{"compound": "aluminum nitride", "system": "Ga–N defect pair (Ga(Al)–N(i)), energetically preferred configuration in each charge state", "method": "r²SCAN", "remark": "not checked against measurements", "relaxation volume (charge +2, Fermi level at the valence band top) [Å³]": 14.5, "relaxation volume (charge +2, Fermi level at the conduction band bottom) [Å³]": 28.0, "slope of the formation energy with tensile biaxial strain in the (001) plane (charge +2, Fermi level at the valence band top) [meV/%]": -48, "slope of the formation energy with tensile strain under uniaxial stress along [100] (charge +2, Fermi level at the valence band top, minimum over orientations) [meV/%]": -27, "slope of the formation energy with tensile strain under uniaxial stress along [100] (charge +2, Fermi level at the valence band top, maximum over orientations) [meV/%]": -6}
{"compound": "Cl diffusion along the coincidence interface of Rh(111) with N-terminated WC-type TaN(0001)", "system": "matched at 16:13 surface cells, rotated by 13.9°, TaN strained by 1.5% and 1.5%", "method": "RPBE", "remark": "the same calculation in r2SCAN missed its lab check; an idealized interface", "activation energy including any defect formation (along [-101]) [eV]": 1.70, "activation energy including any defect formation (along [1-21]) [eV]": 1.70, "activation energy in the easiest direction minus the bulk's [eV]": -0.90, "activation energy in the easiest direction minus the bulk's, plus the segregation energy [eV]": -2.73}